Computed values

r2SCAN gives YScPdZn (P4mm, no. 99) a states at the Fermi level of 0.59 per eV per atom.

r2SCAN predicts that Pd8Sb3 (R-3c) has a states at the Fermi level of 0.35 per eV per atom.

r2SCAN gives PtAu<sub>2</sub>Zn (P4mm, no. 99) a states at the Fermi level of 0.28 per eV per atom.

r2SCAN predicts that Mo<sub>3</sub>IrB<sub>3</sub> (Cmcm, no. 63) has a states at the Fermi level of 0.51 per eV per atom.

r2SCAN predicts that NiAs-type CrSb has a states at the Fermi level of 0.41 per eV per atom.

r2SCAN predicts that Y<sub>2</sub>CuGa<sub>5</sub> (I4mm, no. 107) has a states at the Fermi level of 0.23 per eV per atom.

r2SCAN gives ScPd<sub>5</sub>Ga (P4/mmm, no. 123) a states at the Fermi level of 0.37 per eV per atom.

r2SCAN predicts that AgAu<sub>5</sub>Sb<sub>6</sub> (C2/m, no. 12) has a states at the Fermi level of 0.47 per eV per atom.

r2SCAN gives Pt<sub>6</sub>Cu<sub>5</sub>Sn (Immm, no. 71) a states at the Fermi level of 0.40 per eV per atom.

r2SCAN gives CaAlSn (P6<sub>3</sub>/mmc, no. 194) a states at the Fermi level of 0.11 per eV per atom.

r2SCAN predicts that Sr<sub>2</sub>Mg<sub>3</sub> (Fdd2, no. 43) has a states at the Fermi level of 0.78 per eV per atom.

r2SCAN gives ordered Mg<sub>0.5</sub>Zn<sub>0.5</sub>Zr<sub>3</sub> (Pm-3, no. 200) a states at the Fermi level of 1.07 per eV per atom.

r2SCAN predicts that CoPtZn6 (Fmmm) has a states at the Fermi level of 0.27 per eV per atom.

r2SCAN predicts that Ti2IrPdCu2Ga2 (P-4m2) has a states at the Fermi level of 0.53 per eV per atom.

r2SCAN gives Y<sub>2</sub>Ga<sub>2</sub>GeSi (Amm2, no. 38) a states at the Fermi level of 0.29 per eV per atom.

r2SCAN gives LaYCo<sub>10</sub> (Pmmm, no. 47) a states at the Fermi level of 0.67 per eV per atom.